At the SOGGA level, the Hf2ZrTiN4 (11-20) surface in P3m1 (7.7 Å film) (remark: doubtful: it includes the strain energy of another functional's geometry) shows a surface formation energy of 2.9 J m⁻².
According to r²SCAN, the PtSnSe (100) surface in Pca2_1 (12.5 Å film) (remark: doubtful: it includes the strain energy of another functional's geometry) has a surface formation energy of 1.1 J m⁻².
According to MACE-MPA-0 (machine-learned potential), the Cr4N (110) surface in Fdd2 (9.4 Å film) has a surface formation energy of 2.8 J m⁻².
According to r²SCAN+SOC, the BaSrSi (110) surface in F-43m (5.5 Å film) (remark: doubtful: it includes the strain energy of another functional's geometry) has a surface formation energy of 0.5 J m⁻².
At the SevenNet-l3i5 (machine-learned potential) level, the Zr2CoSi (010) surface in Pmc2_1 (15.9 Å film) shows a surface formation energy of 1.8 J m⁻².
According to HSE06, the TiMoC (11-20) surface in R3m (9.1 Å film) (remark: doubtful: it includes the strain energy of another functional's geometry) has a surface formation energy of 3.2 J m⁻².
According to r²SCAN+D3(BJ)-ATM, the GaAl2AsSb2 (100) surface in I-4m2 (10.6 Å film) has a surface formation energy of 0.8 J m⁻².
According to PBEsol, the MgNiSn2 (100) surface in Cmmm (6.9 Å film) has a surface formation energy of 0.9 J m⁻².
According to r²SCAN, the (001) surface of Mn2Ni4Zn3 in C2/m (7.4 Å film) (remark: doubtful: it includes the strain energy of another functional's geometry) has a surface formation energy of 1.7 J m⁻².
According to r²SCAN+D3(BJ)-ATM, the (110) surface of YScN2 in I41/amd (13.3 Å film) has a surface formation energy of 2.5 J m⁻².
According to r²SCAN, the TaNb5W2 (100) surface in I4/mmm (4.6 Å film) has a surface formation energy of 2.6 J m⁻².
At the HSE06 level, the YbAu3 (001) surface in Pmmn (5.2 Å film) (remark: doubtful: it includes the strain energy of another functional's geometry) shows a surface formation energy of 0.5 J m⁻².
At the PBEsol level, the ZrPd2Zn2 (100) surface in P4/mbm (11.0 Å film) shows a surface formation energy of 1.8 J m⁻².
According to WC, the (001) face of molybdenum disilicide (MoSi2) in Pnma (16.7 Å film) (remark: doubtful: it includes the strain energy of another functional's geometry) has a surface formation energy of 2.8 J m⁻².
At the HISS+SOC level, the RbK2SnSb3 (010) surface in Cm (10.8 Å film) (remark: doubtful: it includes the strain energy of another functional's geometry) shows a surface formation energy of 0.4 J m⁻².
According to HSE06, the Pt5Zn4Ga (101) surface in P4/mmm (11.2 Å film) (remark: doubtful: it includes the strain energy of another functional's geometry) has a surface formation energy of 1.7 J m⁻².